First-principles data

| Formula | Case | Theory | Remark | Overall reaction energy per atom removed [eV] |
|---|---|---|---|---|
| fluorinated monoclinic HfO2(-111), with 18.3 F per nm² | reaction Hf* + 4 F* + 3 H2O(g) → Hf vacancy + HfF(OH)3(g) + 3 HF(g) at a top Hf atom (originally bonded to 6 F; already out on the surface, 6.3 Å from its lattice site), in a rebuilt form of the surface, 1.31 nm² cell | ωB97M-V//r2SCAN+rVV10 | r2SCAN+rVV10 missed its lab check on which materials etch; the surface has many rebuilt forms, and lower ones may exist; the surface is metastable, as it has a lower form | 4.10 |